Simulation summary

WCrN$_2$ (Pmm2, No. 25), uniaxial strain ε = +1% along [010]
functional: r²SCAN
DOS within ~0.2 eV of E$_F$: 0.639 states/eV per atom
mean Fermi velocity ⟨v$_F$⟩: 3.287 10⁵ m/s
strain-induced change in total energy: 1.661 meV per atom
uniaxial stress (+ tensile, − compressive): 6.094 GPa